Computed values

compound  case  functional  remark  Arrhenius activation energy of molecular desorption (250 °C) [eV]  log10 of the rate constant of molecular desorption in s⁻¹ (150 °C)  log10 of the rate constant of molecular desorption in s⁻¹ (250 °C)  log10 of the rate constant of molecular desorption in s⁻¹ (350 °C)  log10 of the rate constant of molecular desorption in s⁻¹ (450 °C)
methylated a-SiO2 (SiOCH model) with 2.8 Si-CH3 and 1.4 OH per nm²  methanesulfonic acid adsorbed, 1.45 nm² cell  transition-state theory on optB88-vdW//r2SCAN+rVV10  not checked against measurements; one patch of a glass that a learned potential made; the slab may have a lower form  1.00  5.8  8.1  9.6  10.7